1. BaNiBiAs [P4/nmm]: r²SCAN+rVV10 Ba 5d PDOS at EF (states/eV/Ba atom) 0.73, Ni 3d PDOS at EF (states/eV/Ni atom) 1.08, Bi 6s PDOS at EF (states/eV/Bi atom) 0.039, Bi 6p PDOS at EF (states/eV/Bi atom) 0.53, As 4s PDOS at EF (states/eV/As atom) 0.016, As 4p PDOS at EF (states/eV/As atom) 0.68
2. Sc2Ti4Cu3N3 (scandium titanium copper nitride) [C2/c]: r²SCAN Sc 3d PDOS at EF (states/eV/Sc atom) 0.70, Ti 3d PDOS at EF (states/eV/Ti atom) 0.95, Cu 3d PDOS at EF (states/eV/Cu atom) 0.19, N 2p PDOS at EF (states/eV/N atom) 0.095